Relaxed structures from a DFT study of the gas-phase silylation Nb(N(CH3)2)5 + Si2H6 → Nb(N(CH3)2)4(SiH3) + SiH3N(CH3)2

They can include metastable forms and fragments. Learned potentials proposed many of the starting structures.

The products' complex (10 C, 36 H, 5 N, 1 Nb and 2 Si atoms, singlet), relaxed in ωB97X-D3(BJ):
54
pbc="F F F"
Nb -0.665 -0.724 0.071
C -2.697 0.827 1.813
H -3.024 0.695 2.861
H -2.792 1.902 1.568
H -3.378 0.267 1.159
N -1.328 0.36 1.649
C -0.436 1.134 2.502
H -0.729 1.015 3.562
H -0.469 2.213 2.261
H 0.6 0.793 2.39
C 0.078 -0.609 -3.116
H -0.682 -0.969 -3.838
H 0.017 0.483 -3.071
H 1.069 -0.88 -3.53
N -0.12 -1.197 -1.811
C -0.012 -2.652 -1.908
H 0.973 -2.951 -2.313
H -0.12 -3.135 -0.923
H -0.794 -3.072 -2.569
C 2.655 1.806 -1.589
H 3.757 1.747 -1.696
H 2.25 2.306 -2.481
H 2.255 0.777 -1.58
N 2.252 2.515 -0.388
C 2.766 1.925 0.833
H 2.395 0.892 0.947
H 2.423 2.499 1.707
H 3.874 1.895 0.857
C -3.241 -1.782 -1.128
H -2.802 -1.231 -1.972
H -4.206 -1.302 -0.876
H -3.459 -2.816 -1.458
N -2.337 -1.771 0.006
C -2.826 -2.535 1.135
H -3.785 -2.134 1.515
H -2.992 -3.595 0.861
H -2.104 -2.507 1.965
C 0.889 -1.942 2.353
H 1.027 -3.04 2.385
H -0.078 -1.699 2.815
H 1.684 -1.49 2.977
N 0.947 -1.44 0.989
C 2.218 -1.76 0.361
H 2.379 -2.855 0.318
H 2.255 -1.363 -0.661
H 3.063 -1.327 0.929
Si 1.96 4.211 -0.441
H 1.156 4.523 -1.648
H 3.209 5.035 -0.51
H 1.248 4.598 0.804
Si -0.889 1.701 -0.866
H -0.242 2.239 -2.096
H -0.845 2.821 0.118
H -2.348 1.602 -1.244
